Calculated properties

PBEsol ΔSCF on r2SCAN+rVV10 geometries run on α-cristobalite SiO₂(101) with a surface NH₂ density of 4.9 nm⁻², Zr atom (in C6H18N3Zr; bonded to 3 N, and to 2 N of the surface) of the adsorbed product of the step N-H* + Zr(NMe2)4 → N-Zr(NMe2)3* + HNMe2, coverage = 0.61/nm2 (remark: its lab check passed, but had no case like this; one of several forms of this termination; the surface is metastable, as it has a lower form; its calibration, in a metal, may not carry over; the product may have lower forms; less sure for a transition metal in a compound) finished: core-level Zr 3d5/2 binding energy (from the vacuum level of the adsorbate-free surface, calibrated to one measured line) = 184.40 eV
PBEsol ΔSCF on r2SCAN+rVV10 geometries run on 2×1-reconstructed Si(100) slab with both atoms of every dimer singly H-terminated, Zr atom (in C9H17N2Zr; bonded to 2 N and 5 C, and to Si of the surface) of the adsorbed product of the step Si-H* + ZrCp(NMe2)3 → Si-Zr(C5H5)(NMe2)2* + HNMe2, coverage = 0.85/nm2 (remark: its lab check passed, but had no case like this; its calibration, in a metal, may not carry over; the product may have lower forms; less sure for a transition metal in a compound) finished: core-level Zr 3d5/2 binding energy (from the vacuum level of the adsorbate-free surface, calibrated to one measured line) = 185.00 eV